Simulation summary

ωB97M-V//ωB97X-D3(BJ) run on gaseous BMe2(OSiMe3), name: dimethyl(trimethylsiloxy)borane finished: positive-ion energy change on relaxing from the neutral's geometry = -0.67 eV
r²SCAN molecular dynamics run on β-Si3N4(10-10) surface with 4.5 NH2/nm² and 4.5 NH/nm², recoil ejection of H from the surface, single trajectory, topmost H bonded to 1 surface N atom and given 5.526 eV of kinetic energy along the outward normal, 1.32 nm² supercell, T = 0 K finished: local moment μ_H (within atomic spheres, t = 1.73 fs) = 0.00 μB, local moment μ_H (within atomic spheres, t = 4 fs) = 0.00 μB, local moment μ_H (within atomic spheres, t = 8.28 fs) = 0.31 μB, local moment μ_H (within atomic spheres, t = 15.24 fs) = 0.37 μB, local moment μ_H (within atomic spheres, t = 22.51 fs) = 0.38 μB, local moment μ_H (within atomic spheres, t = 29.81 fs) = 0.38 μB
LAK on r²SCAN geometries run on In-Ga-Zn oxide (amorphous, 2:1:3 metal atomic ratio), O atom (bonded to 1 In, 1 Ga and 2 Zn; 2.95 Å from the defect) at interstitial H (charge -1; as a hydroxyl; nearest metals Zn at 2.3 Å, Zn at 2.4 Å, Zn at 2.5 Å, In at 2.5 Å and Zn at 2.7 Å) (remark: such values missed their lab check; a learned potential made the glass; it may ionize in a larger cell; metals trap two of the electrons, and in HSE06 such forms are almost never as stable as charge +1; includes a lasting rearrangement of the glass) finished: oxygen-17 quadrupolar coupling C_Q = -1.81 MHz
HISS + transition-state theory with r²SCAN prefactors run on H interstitial in an amorphous In-Zn mixed oxide (In:Zn = 1:5 by moles of metal), model 6 (150 atoms/cell) (remark: a learned potential made the glass; the activation energy is too high, to judge by measurements) finished: log10 of the defect diffusivity in cm²/s, charge +1, 100 °C = -14.6, log10 of the defect diffusivity in cm²/s, charge +1, 200 °C = -12.0, log10 of the defect diffusivity in cm²/s, charge +1, 300 °C = -10.3, log10 of the defect diffusivity in cm²/s, charge +1, 400 °C = -9.1
r²SCAN run on amorphous BN (sp²-bonded) containing one interstitial Mg atom, total cell charge 0, mean over cells of the lowest-energy site (remark: this method missed its lab check; the glass is a bond-switching model) finished: nearest-neighbor distance of Mg = 2.03 Å
transition-state theory on RPBE//r²SCAN+rVV10 run on H-terminated Si(001)-(2×1) under +3.0% in-plane strain, reaction SiH4(g) + H* → SiH3* + H2(g) (exchange with a surface group; the molecule's Si atom gives one of its own H atoms to the leaving group, and takes the surface's) at a surface Si atom, surface supercell of 2.51 nm² (remark: not checked against measurements) finished: decadic logarithm of the rate per available site in 1/s, from the gas phase over the barrier, at 1 Torr and 400 °C = -14.2, decadic logarithm of the rate per available site in 1/s, from the gas phase over the barrier, at 1 Torr and 600 °C = -9.8, decadic logarithm of the rate per available site in 1/s, from the gas phase over the barrier, at 1 Torr and 800 °C = -7.0, decadic logarithm of the rate per available site in 1/s, from the gas phase over the barrier, at 1 Torr and 1000 °C = -5.0
r²SCAN+rVV10 run on fluorinated β-Ga2O3(010), with 2.9 terminal F and 8.7 bridging F per nm², band of the antisymmetric Ga-F stretch of F bonded to two Ga (mixed with the skeletal bend at Ga bonded to two F and three O; 4 modes per cell), simulation cell of 1.4 nm² (remark: not checked against measurements; noisy force constants) finished: IR band intensity per simulation cell (electric field along the surface normal) = 63 km/mol
r²SCAN+rVV10 run on (101)-oriented alpha-cristobalite SiO2 with 4.9 Q3 Si-OH surface sites per nm², band of the antisymmetric Si-O stretch of O bonded to two Si (one mode per cell) at the reacting site after the step O-SiH2I* + H2O → O-SiH2(OH)* + HI (earlier: SiH2I2 binds at O-H and loses I as HI), simulation cell of 1.6 nm² (remark: such values missed their lab check in r2SCAN+rVV10; the product may have lower forms) finished: harm. freq. = 1184 1/cm, harmonic wavenumber with deuterium substituted for hydrogen = 1179 1/cm